When Al6CuPt2 (P-3m1) (at a pressure of 6 GPa) is calculated with r²SCAN, the relative volume variation is -4.214 %.
We ran PET-OMAD-S (machine-learned potential) on CIn2Te (R-3m) (remark: without LO-TO splitting) and found that its highest phonon wavenumber at q = 0 (without LO–TO splitting) is 275 1/cm.
We ran r²SCAN on AlN3Sc2 (P-3m1) (17% unlike-species pairs, P-3m1 ordering) and found that its atomic volume is 10.3 Å³/atom.
We ran PBEsol on CdHg2Te3 (C2) and found that its hole effective mass (harmonic mean over directions) is 0.524 m0.